Simulation summary

formula & space group & case & theory & remark & result \\
\hline
Ta5Ti3C8 & R3m & Si substituting for C (site 8 of 8), 4.17% Si & r²SCAN & - & cell length a 3.147 Å; unit-cell edge length c 61.61 Å; average distance from the impurity site to the 6 nearest atoms 2.421 Å; change in cell volume per atom 2.183 % \\
Co3Fe2Si3 & Amm2 & - & DFT-LDA & doubtful: the cell and its end members may not have kept one structure & enthalpy of mixing ΔH_mix from the Cmmm end members Fe5Si3 and Co5Si3 31.68 meV atom⁻¹ \\
Mo5Nb & C2/m & (010)-oriented surface, d_slab = 8.9 Å & BEEF-vdW & doubtful: it includes the strain energy of another functional's geometry & surface energy 2.84 J/m^2 \\
Sn3Pd2RuMg3 & P-62m & Bi_Sn, 1 out of 9 & GGA-PBEsol & - & substitution energy E_sub 0.57 eV \\
SnTaVS6 & Cm & sheet, 2 layers & MS-B86bl & - & net magnetization 0.22 μ_B/atom \\
GaV2Ta & P4/mmm & Si_Ga, 1 out of 8 & GGA-PBEsol & - & substitution energy E_sub -0.69 eV \\
β-TiAl2O5 & - & Fe_Ti, 1 out of 6 & r²SCAN & - & net spin magnetisation per cell 4 μ_B; maximum site-projected spin moment 3.174 μ_B \\
Zr3HfN4 & P4/mmm & F_N (next to 6 Zr), 1 out of 16 & r²SCAN & - & cell length a 3.241 Å; unit-cell edge length c 9.187 Å; average distance from the impurity site to the 6 nearest atoms 2.445 Å; change in cell volume per atom 1.016 % \\
Ba8Mg & I4/mmm & (110) surface, 10.1 Å film & GGA-PBEsol & - & E_vac − EF 2.56 eV \\
Ag2AuBa4 & C2/m & - & r²SCAN+SOC & - & density of electronic states g(E) within roughly 0.2 eV on either side of the Fermi level 0.711 states/eV per atom \\
CdCu2GeTe4 & I-42m & - & WC & - & calculated max. energy gap near EF 0.208 eV; calculated occupied-unoccupied gap 0.000 eV \\
BiF3 & Pnma & (100) surface, 13.0 Å film & AM05 & - & ionization potential 7.22 eV \\
Pt2Zr2Sr & I4/mmm & neutral Sr_i, 25-atom simulation cell, with respect to the elemental phases & r²SCAN+D3(BJ)+SOC & doubtful: it includes the strain energy of another functional's geometry & E_f 3.31 eV \\
Ga3U & Pm-3m & Cd_Ga, 1 out of 24 & LDA+SOC & - & density of electronic states g(E) within roughly 0.4 eV on either side of the Fermi level 1.475 states/eV per atom; net spin magnetisation per cell 0.032 μ_B; maximum site-projected spin moment 1.528 μ_B; maximum absolute local orbital moment 1.795 μ_B \\
Zn6S5Se & C2 & neutral v_S (site 3 of 3), 36-atom simulation cell, with respect to the elemental phases & PBEsol+D3 & doubtful: it includes the strain energy of another functional's geometry & E_f 4.40 eV \\
Al3In4As2Sb5 & Cm & Sn_Al (next to 4 Sb), 1 out of 9 & GGA-PBEsol & - & calculated occupied-unoccupied gap 0.000 eV \\
CdMg2S2Se & Cmc21 & (100)-oriented surface, d_slab = 18.5 Å & GGA-PBEsol & - & ionization potential 6.20 eV \\
Ni4CaBaGe2 & P-6m2 & - & r²SCAN & - & enthalpy of formation -0.41 eV atom⁻¹ \\
Zr4PtGa3 & Pmm2 & - & GGA-PBEsol & - & density of electronic states g(E) within roughly 0.4 eV on either side of the Fermi level 0.714 states/eV per atom \\
Al5Ga3P4As4 & Cm & - & HSE & - & enthalpy of formation -0.36 eV atom⁻¹ \\
Fe & R-3m & - & r²SCAN & - & density of electronic states g(E) within roughly 0.2 eV on either side of the Fermi level 1.264 states/eV per atom; mean Fermi velocity ⟨vF⟩ 3.139 10⁵ m/s \\
Pd2La2Ca & P4/mbm & (101)-oriented surface, d_slab = 12.7 Å & r²SCAN & - & mean distance to the closest neighbouring atom 2.906 Å; slab thickness between the outermost nuclei 11.67 Å; smallest interatomic separation 2.775 Å \\
Y2Mg3 & P4/mmm & (110)-oriented surface, d_slab = 5.3 Å & HSEsol & - & density of electronic states g(E) within roughly 0.2 eV on either side of the Fermi level 0.688 states/eV per atom \\
Zn2HgCdMg4Se8 & Pm & - & WC & doubtful: it includes the strain energy of another functional's geometry & enthalpy of mixing ΔH_mix from the R3m end members Mg2HgZnSe4 and Mg2CdZnSe4 -0.071 meV atom⁻¹ \\